Computed values

[rev-vdW-DF2] SiH3CH3 adsorbed on Si-terminated hexagonal MoSi2(10-11): vibrational zero-point energy change accompanying adsorption = 0.01 eV, total net Bader charge summed over the adsorbate atoms = -0.02 e, ΔΦ upon adsorption (1 adsorbate per 1.07 nm²) = -0.15 eV, highest harmonic wavenumber of the adsorbate = 3021 cm^-1
[transition-state theory on RPBE//r2SCAN+rVV10] (100) surface of Si0.5Ge0.5 whose dimers each carry OH on silicon and H on germanium, on alternate sides of the row, etch step (*Ge)2(*GeH)Si(OH) + HBr(g) → (*Ge)(*GeH)SiBr(OH) + *GeH (HBr breaking the Si-Ge back bond), site: Si, initial bonds: O 1.66 Å, Ge 2.39 Å, Ge 2.39 Å, Ge 2.46 Å, bond broken: 2.39 Å, cell area: 1.22 nm² (remark: r2SCAN+rVV10 missed its lab check on barriers; one random arrangement of the alloy): log10 of the forward rate per vacant site (s⁻¹) from the gas at a reactant partial pressure of 1 Torr and 25 °C = -14.6, log10 of the forward rate per vacant site (s⁻¹) from the gas at a reactant partial pressure of 1 Torr and 250 °C = -7.5, log10 of the forward rate per vacant site (s⁻¹) from the gas at a reactant partial pressure of 1 Torr and 600 °C = -3.6
[RPBE//r2SCAN+rVV10] β-Si3N4(0001) with 6.0 NH2 and 6.0 NH per nm², reaction N-H* + Cu(dmap)2 → N-Cu(dmap)* + Hdmap (first ligand exchange; dmap = 1-dimethylamino-2-propoxo), 1.50 nm² cell (remark: not checked against measurements): adsorption energy before reaction (negative if bound) = 0.53 eV, reaction energy with both reactants and products at infinite separation = 0.70 eV, reaction energy at the most stable site found, from separated reactants to separated products = 0.66 eV, reaction energy to the adsorbed product state, referenced to the separated reactants, before desorption = 1.89 eV, energy needed to release the adsorbed product into the gas phase = -1.18 eV
[r2SCAN molecular dynamics] hydrogen-modified monolayer MoS2 with 1.4 H per nm², recoil ejection of SH from the surface, one run with SH recoiling as a unit at an initial 3.371 eV along the outward normal, bound to the surface by 3 S–Mo bonds, its S starting 1.06 Å below the uppermost atom, 1.40 nm² supercell at 0 K: SH displacement along the outward normal at t = 13.64 fs = 0.570 Å, SH displacement along the outward normal at t = 26.84 fs = 1.02 Å, SH displacement along the outward normal at t = 46.64 fs = 1.54 Å, SH displacement along the outward normal at t = 71.46 fs = 2.02 Å, SH displacement along the outward normal at t = 106.66 fs = 2.52 Å
[r2SCAN] amorphous indium gallium oxide with an atomic In:Ga ratio of 1:1, Ga atom (bonded to 4 O; to 5 O without the defect; 2.22 Å from the defect) at an O vacancy (charge 0; the missing O was bonded to 1 In and 2 Ga; nearest metals Ga at 1.4 Å, In at 1.9 Å, Ga at 2.2 Å, In at 3.6 Å and Ga at 3.7 Å) (remark: not checked against measurements; a learned potential made the glass; with the core hole its sign may differ): initial-state contribution to the Ga 1s binding energy shift from the average over Ga atoms in the defect-free film = 0.24 eV, initial-state chemical shift of the Ga 1s XPS binding energy from the same atom's defect-free value = 0.21 eV
[DD-PBE0 on HSE06 geometries] α-quartz silicon(IV) oxide, Na–S complex (Na_i–S_O), charge 0, spin 1/2, about C1 symmetry, nucleus: Na with 5 O at 2.17 to 2.59 Å and 1 S at 2.69 Å, part of the defect, 2.85 Å from the atom with the most spin (remark: the isotropic part lacks core polarization): isotropic ²³Na HFCC = 3.22 MHz, b(²³Na) [A∥ = a + 2b] = 0.38 MHz
[r2SCAN+rVV10] TiO2 (α-PbO2 prototype, 16 f.u.) with 1 In-for-Ti and 1 Sb-for-Ti substitutions, lowest-energy configuration found, zero stress (remark: this method missed its lab check; the rutile cell can't hold a distortion that may lower it; these methods wrongly put other TiO2 phases below rutile; the α-PbO2-type cell's phonons weren't tested): energy relative to rutile = -28.2 meV per formula unit
[HSE06 on r2SCAN geometries] amorphous indium zinc oxide with an atomic In:Zn ratio of 2:1, O atom (bonded to 4 In; 2.79 Å from the defect) at an O vacancy holding one H (charge -1; as H on metal; the missing O was bonded to 3 In; nearest metals In at 1.8 Å, In at 2.1 Å, In at 2.7 Å, In at 3.5 Å and In at 3.6 Å) (remark: such values missed their lab check; a learned potential made the glass; it may ionize in a larger cell; metals trap two of the electrons, and in HSE06 such forms are almost never as stable as charge +1): NQCC C_Q for ¹⁷O = -1.26 MHz
[detailed balance with unit sticking on rev-vdW-DF2] CH3C(CH2)CH3 adsorbate on D0₂₃-type ZrAl3(110), Al termination (remark: this method missed its lab check on binding energies): log10(kd/s⁻¹) for desorption at 200 °C = 8.5, log10(kd/s⁻¹) for desorption at 300 °C = 10.0, log10(kd/s⁻¹) for desorption at 400 °C = 11.1
[RPBE//rev-vdW-DF2] reaction Rh(EtCp)(CO)2* + O* → Rh(EtCp)(CO)* + CO2* on Rh(111) precovered with 7.6 O per nm², slab cell with a surface area of 1.57 nm² (remark: the layer rearranges into a higher form than its reference, and a lower one may exist; the layer has a lower arrangement that the search missed; the search may have missed a lower arrangement of the layer): reaction barrier referenced to the separately adsorbed reactants = 1.32 eV
[LAK on r2SCAN geometries] a-InGaZnO (In:Ga:Zn = 3:2:1), In atom (bonded to 5 O and 1 H; to 6 O without the defect; 1.95 Å from the defect) at an O vacancy holding one H (charge -1; as H on metal; the missing O was bonded to 4 In; nearest metals In at 1.9 Å, In at 2.1 Å, In at 2.4 Å, In at 2.9 Å and Ga at 3.5 Å) (remark: such values missed their lab check, which had only other elements; a learned potential made the glass; it may ionize in a larger cell; metals trap two of the electrons, and in HSE06 such forms are almost never as stable as charge +1): C_Q (e²qQ/h) of ¹¹⁵In = 233 MHz
[r2SCAN] amorphous In-Ga-Zn oxide (In:Ga:Zn = 1:4:1), In atom (bonded to 5 O; 3.79 Å from the defect) at interstitial H (charge +1; as a hydroxyl; nearest metals Ga at 2.3 Å, Ga at 2.4 Å, Ga at 2.7 Å, Ga at 3.0 Å and Ga at 3.0 Å) (remark: such values missed their lab check, which had only other elements; a learned potential made the glass): C_Q (e²qQ/h) of ¹¹⁵In = 118 MHz, asymmetry parameter η of the electric field gradient tensor = 0.86
[RPBE-D3//r2SCAN+rVV10] GaMe3 adsorbed on bare diamond(100), with symmetric dimers (2×1), coverage 0.99 per nm², reacted: split into GaCH3 (on C) and 2 × CH3 (on C), 2 Ga-C bonds opened (remark: the same calculation in r2SCAN+rVV10 missed its lab check; other products may be lower): adsorption energy of the reacted state relative to the gas-phase molecule (negative if exothermic) = -4.76 eV
[CCSD(T)//ωB97X-D3(BJ)] gas-phase dissociative ionization e⁻ + YEt2(OH) → YEt2 + OH⁺ + 2 e⁻ (remark: not checked against measurements): minimum energy thermochemically required for the reaction at 0 K = 18.54 eV
[HSE06 on r2SCAN+rVV10 geometries] polar orthorhombic (Pca21) ZrO2 with La on 6.25% of the cation sites and compensating vacancies on 1.56% of the O sites, clamped to the polar phase's (111) plane at -3% biaxial strain, in its own lowest orientation, one quasi-random Zr30La2O63 cell (remark: not checked against measurements): calculated bandgap (counting any defect levels) = 5.1 eV
[ωB97M-V/C-PCM//B3LYP-D4] aqueous cleavage of the Si-O bond of Si(OH)3-OC(O)CH3 (a cluster model of deposited SiO2) by water, in neat water with 3 additional explicit waters, associative route (remark: this method missed its lab check; the change with temperature is unreliable; rough, as its top isn't a saddle): log10 of the pseudo-first-order Eyring rate constant per bond in s⁻¹ at 80 °C in pure water = 3.5, log10 of the pseudo-first-order Eyring rate constant per bond in s⁻¹ at 160 °C in pure water = 3.7
[r2SCAN with half a core hole] amorphous indium zinc oxide with an atomic In:Zn ratio of 5:1, O atom (neighbours In at 2.15 Å (which has 5 O), In at 2.19 Å (5 O), In at 2.23 Å (5 O), In at 2.62 Å (5 O); 1.94 Å from the defect) at an O vacancy (charge 0; the missing O was bonded to 4 In; nearest metals In at 2.0 Å, In at 2.1 Å, In at 2.3 Å, In at 2.4 Å and In at 3.5 Å), broadening width 1 eV, energies corrected to reproduce the experimental peak in ZnO (remark: not checked against measurements; a learned potential made the glass; it may ionize in a larger cell): O K-edge absorption cross section at the 1st of 2 peaks = 1.45 Mb, σ_peak (O K-edge, 2nd of 2 peaks) = 0.72 Mb
[HSE06-D3(BJ)//r2SCAN+rVV10] fluorinated (111)-oriented slab of bixbyite Y2O3 with 3.1 × 10¹⁴ fluorine atoms per cm², reaction Y* + 3 F* + 2 PMe3(g) → Y vacancy + YF3(PMe3)2(g) at a top Y atom (originally bonded to 3 O and 3 F), 1.94 nm² slab cell (remark: not checked against measurements): overall reaction energy per atom removed = 6.42 eV
[r2SCAN+rVV10] hydroxylated anatase TiO2(001), with 4.7 terminal OH per nm², reaction O-H* + O-Ti(OtBu)3* → (O)2Ti(OtBu)2* + tBuOH (later ligand exchange; following O-H* + Ti(OtBu)4 → O-Ti(OtBu)3* + tBuOH; the grafted Ti is bonded to one O and one OH of the surface), 1.28 nm² cell: Bader charge of the reacting Ti atom at the transition state = 2.31 e
[harmonic transition-state theory on RPBE//rev-vdW-DF2] reaction AlH(N(CH3)3)* → AlH* + N(CH3)3* on Al/Cu-terminated θ-CuAl2(101): log10(kf/s⁻¹) at 200 °C = 6.8, log10(kf/s⁻¹) at 300 °C = 8.0, log10(kf/s⁻¹) at 400 °C = 8.9, log₁₀(k_−1/s⁻¹), reverse step, per site with θ = 1 for each reacting adsorbate, T = 300 °C = 9.5
[ωB97M-V/SMD//B3LYP-D4] conversion of S(O)2(OH)(OOH) and SiH2(OH)(AsH2) to H2SO4 and SiH2(OH)(OAsH2) in an aqueous medium, purely implicit solvation in pure water, undissociated molecules at 1 M (remark: checked against only a few measurements): Gibbs free energy change for the reaction at 25 °C = -410.5 kJ/mol, electronic reaction energy ΔE = -415.3 kJ/mol
[r2SCAN+rVV10] ZrCp(NMe2)3 adsorbed on amorphous Al2O3 with 7.2 F per nm², undissociated, 0.45 molecules/nm² (remark: one small patch, and a learned potential made the glass; the surface is metastable, as it has a lower form; a bond of the surface opens): shortest interfacial N-Al bond, adsorbate N to substrate Al = 1.94 Å, largest change in d(Zr–N) from the free to the adsorbed molecule = 0.281 Å, largest change in d(Zr–C) from the free to the adsorbed molecule = -0.077 Å, largest change in d(C–N) from the free to the adsorbed molecule = 0.052 Å
[HSE06] wurtzite AlN (space group P63mc), Si on Al's site next to Ti on Al's site, charge 0, spin 1, about C1 symmetry, nucleus: Al with 4 N at 1.84 to 1.90 Å, 3.16 Å from the atom with the most spin: aluminum-27 nuclear quadrupole coupling eQV_zz/h = -3.64 MHz, ηQ = 0.59, integrated spin magnetization in the atom's Voronoi volume = 0.008 electrons, s-orbital spin population in the atom's PAW sphere = 0.002 electrons, PAW-sphere p spin population of the atom = 0.003 electrons, d contribution to the site's PAW-sphere spin magnetisation = 0.001 electrons
[r2SCAN+rVV10//rev-vdW-DF2] reaction Sc(Me-amd)Cp2* → Sc(CH3NC(CH3)NCH2)Cp2* + H* on Al/Sc-terminated Al3Sc(111) precovered with 6.9 CH3 per nm², 2.03 nm² cell, Me-amd: N,N'-dimethylacetamidinate (remark: the same calculation in rev-vdW-DF2 missed its lab check on clean surfaces' barriers; it binds differently on the clean surface): transition-state destabilization relative to the clean surface, both energies referenced to the gas (positive = less stable) = 1.10 eV